Calculated properties

Ga$_2$In (I4/mmm, tetragonal), +1% [100] uniaxial strain by HSE → computed E$_g$ 0.00 eV
Mn$_3$PdPt$_2$ (P3m1, trigonal), alternating spin-up and spin-down (11-20) planes by GGA-PBEsol → D$_{calc}$ 13.25 g/cm³, average nearest-neighbor distance 2.533 Å
Al$_4$YZr$_2$ (I4/mmm, tetragonal) by MACE-MPA-0 (machine-learned potential) → enthalpy of formation -0.47 eV atom⁻¹
Zr6GeSb2 (P-62m), P-62m order with 50% unlike pairs by r2SCAN-L → density of states N(E) averaged over approximately E$_F$ ± 0.4 eV 0.606 states/eV per atom
Al$_3$Cu$_{10}$Ni (P3m1, trigonal), external pressure of 16 GPa by DFT-LDA (remark: doubtful) → density of states N(E) averaged over approximately E$_F$ ± 0.4 eV 0.379 states/eV per atom
As$_2$CV$_2$ (R-3m, rhombohedral), +0.75% isotropic strain within the (0001) plane by PBEsol+DMFT → maximum PM-phase persistent d-shell moment 0.137 μ_B, maximum short-time (τ = 0) d-shell moment 1.779 μ_B, effective mass enhancement 1.155
CsCl-type AlFe, under +1.5% shear between [001] and [110] by r²SCAN → net magnetic moment μ 0.40 Bohr magnetons per atom
ILa$_2$O$_4$Yb (P4/mmm, tetragonal) by PET-OMat-S (machine-learned potential) → V/N 19.7 Å³ per atom
Fe5Co6In (Immm), -1.6% biaxial strain in the (001) plane by HSE → density of states N(E) averaged over approximately E$_F$ ± 0.4 eV 0.134 states/eV per atom, spin polarisation of the electronic states near the Fermi level 68.12 %, maximum site-projected spin moment 3.247 μ_B
CaO$_6$RuSr$_2$ (I4/m, tetragonal) by DFT-LDA → enthalpy of formation -2.53 eV atom⁻¹
rock-salt ORa by GAM → computed minimum direct band gap 2.263 eV
Ge$_2$Se$_8$SiSn (P-4, tetragonal), +0.5% isotropic strain within the (100) plane by mTASK → computed E$_g$ 2.90 eV
C22H24O4 (P-1) by rVV10 (remark: doubtful: the cell isn't fully relaxed; without LO-TO splitting) → top zone-centre optical mode 3144 cm-1
C$_{20}$H$_8$S$_2$ (P2$_1$/c, monoclinic), external pressure of 1.5 GPa by DFT-LDA (remark: doubtful: the result may have an error that comes from the set-up or the analysis) → electron effective mass 7.50 m0
CoGa$_5$Y (P4/mmm, tetragonal) by DFT-LDA → V/N 16.1 Å³ per atom
LaRu2CP (Cmcm) by OFR2 → density of states N(E) averaged over approximately E$_F$ ± 0.2 eV 0.352 states/eV per atom
C$_{18}$H$_{14}$N$_2$S$_4$ (P2$_1$/c, monoclinic), +1% isotropic strain within the (100) plane by HSE06+D3(BJ) → computed E$_g$ 3.02 eV
CoFe$_6$Ni$_3$ (P4mm, tetragonal) by SevenNet-l3i5 (machine-learned potential) → enthalpy of formation -0.06 eV atom⁻¹
C$_8$H$_{14}$O$_6$S$_2$ (P-1, triclinic) by HSE06+D3 → computed E$_g$ 6.15 eV
O$_8$U$_3$ (Cmmm, orthorhombic), +1.5% isotropic strain within the (010) plane by r²SCAN → maximum site-projected spin moment 1.056 μ_B, strain energy per atom 7.473 meV atom⁻¹, mean in-plane stress (negative in compression) 5.500 GPa
AlGaInSb$_3$ (Cm, monoclinic), -3% [001] uniaxial strain by SevenNet-0 (machine-learned potential) → strain energy per atom 2.799 meV atom⁻¹, uniaxial stress σ (positive in tension) -0.896 GPa
Ag$_5$LaSe$_4$ (C2/m, monoclinic), -1.6% isotropic strain within the (100) plane by GGA-PBEsol → strain energy per atom 1.955 meV atom⁻¹, mean in-plane stress (negative in compression) -0.836 GPa
MoN$_2$Ta$_3$ (P3m1, trigonal) by WC → density of states N(E) averaged over approximately E$_F$ ± 0.2 eV 0.516 states/eV per atom
AlCuMoNi (P4mm, tetragonal), +1% isotropic strain within the (100) plane by PET-OMat-S (machine-learned potential) → strain energy per atom 1.619 meV atom⁻¹, mean in-plane stress (negative in compression) 2.007 GPa
Au$_4$Cu$_3$Hg (I4/mmm, tetragonal) by r²SCAN (remark: without LO-TO splitting) → top zone-centre optical mode 188 cm-1
ordered W$_{0.25}$Mo$_{0.75}$ (P2/m, monoclinic), -0.75% [001] uniaxial strain by PET-OMat-S (machine-learned potential) → V/N 15.8 Å³ per atom
BeZnPb2As4 (P1) by GGA-PBEsol → enthalpy of formation 0.03 eV atom⁻¹
BiCeTe (P4/nmm, tetragonal) by r²SCAN → net magnetic moment μ 0.32 Bohr magnetons per atom
HfZr3S8 (P-4m2) by MACE-MPA-0+D3(BJ) (machine-learned potential) (remark: without LO-TO splitting) → top zone-centre optical mode 339 cm-1
Fe$_5$Mn$_2$Pd$_3$ (P2/m, monoclinic) by r²SCAN → density of states N(E) averaged over approximately E$_F$ ± 0.2 eV 0.563 states/eV per atom, spin polarisation of the electronic states near the Fermi level -52.63 %, maximum site-projected spin moment 3.647 μ_B
RuNi2Ge4 (R-3m) by PET-OMat-S (machine-learned potential) → arithmetic mean of the Voigt and Reuss shear moduli 48.68 GPa, Hill Young's modulus E$_H$ 130.2 GPa, elastic stiffness coefficient c$_{11}$ 177.0 GPa, elastic stiffness coefficient c$_{12}$ 130.7 GPa, elastic stiffness coefficient c$_{13}$ 81.69 GPa, elastic stiffness coefficient c$_{33}$ 258.4 GPa
NZn$_4$ (Pm-3m, cubic) by HSE (remark: doubtful: it includes the strain energy of another functional's geometry) → enthalpy of formation 0.41 eV atom⁻¹